Computed values

* aqueous oxidation of the Si-Si bond of SiH(NH2)2-SiH3 (a cluster model of silicon-rich nitride) by peracetic acid, 3 further explicit waters, etchant at 1 mol/L, multistep oxidation: ωB97M-V/C-PCM//B3LYP-D4 (remark: this method missed its lab check) free energy of the pre-reaction complex with respect to the isolated reactants at 25 °C 28.4 kJ/mol, G(TS1) − G(separated reactants) for Si–O formation at 25 °C 42.0 kJ/mol, Gibbs free energy change for forming the intermediate adduct from the separated reactants at 25 °C -10.8 kJ/mol, Gibbs free energy of TS2 relative to separated reactants (formation of 2 Si–O bonds, Si–Si and O–O cleavage, 25 °C) 20.6 kJ/mol, G_rel of the product complex (25 °C, reference: infinitely separated reactants) -583.0 kJ/mol
* transition state for the gas-phase ligand-exchange reaction WF6 + In(CH3)3 → W(CH3)F5 + In(CH3)2F, singlet path: ωB97X-V length of the developing indium–fluorine bond 2.38 angstrom, MBO of the forming In–F bond 0.11
* low-density a-InGaZnO4 model with ρ = 4.75 g·cm⁻³, O atom (of a hydroxyl; neighbours In at 2.24 Å (which has 6 O), In at 2.25 Å (6 O), In at 2.25 Å (5 O); H at 0.977 Å; 0.98 Å from the defect) at interstitial H (charge +1; as a hydroxyl; nearest metals In at 2.8 Å, In at 2.8 Å, Ga at 2.8 Å, In at 2.9 Å and Ga at 2.9 Å): LAK with a full core hole on r2SCAN geometries (remark: such values missed their lab check; a learned potential made the glass) O K-edge absorption onset shift relative to the same atom without the defect 2.52 eV, O K-edge XANES centroid shift (same atom, with defect minus without) 1.01 eV
* initially bare GaN(10-10), after replacing 4.1 N per nm² by 3 Br each, 0.99 nm² cell: r2SCAN+rVV10 (remark: a rebuilt layer, which a real surface needn't reach) no. of broken back bonds (whole cell) 2
* the first transition state in the aqueous cleavage of the Si-Si bond of SiH2(NH2)-SiH3 (a cluster model of silicon-rich nitride) by HF, 3 further explicit waters, etchant at 1 mol/L, associative path; at this point: Si-F forms: B3LYP-D4/C-PCM Si–Si_LG distance (LG: leaving group) 2.336 angstrom, unsigned wavenumber of the imaginary mode 77 cm-1, r(Si–F, forming) 2.293 angstrom, angle θ between the incipient bond and the bond to the leaving group (LG) 76 deg
* pristine Cu2O (111) facet, Si atom (in C6H16NSi; bonded to 2 H and N, and to O and Cu of the surface) of reacted SiH3(NiPr2) (split into C6H16NSi (on Cu and O) and H (on Cu)), coverage 0.81 per nm²: HSE06 ΔSCF on r2SCAN+rVV10 geometries (remark: not checked against measurements; another termination may be more stable; the surface is metastable, as it has a lower form; includes a rearrangement of the slab; other products may be lower) Si 2p3/2 binding energy shift relative to Si bonded to 3 H and N in gas-phase SiH3(NiPr2) 0.43 eV
* NO adsorbed on chlorinated rutile TiO2(110), with 2.6 terminal Cl and 2.6 bridging Cl per nm², coverage 0.87 per nm², intact: r2SCAN+rVV10 shortest adsorbate–surface N–Ti distance 2.40 angstrom, largest Δd(N-O) on adsorption -0.007 angstrom
* the reaction RhCp(CO)2* → Rh(cyclo[CCHCHCHCH])(CO)2* + H* on Rh(211) precovered with 7.9 O per nm², 1.78 nm² cell: harmonic transition-state theory on RPBE//rev-vdW-DF2 (remark: the layer rearranges into a higher form than its reference, and a lower one may exist; may be too fast, as any rise to the separated fragments isn't counted) log10 γ (reaction probability per gas-phase collision with the surface, no blocking by the layer, 300 °C) -18.1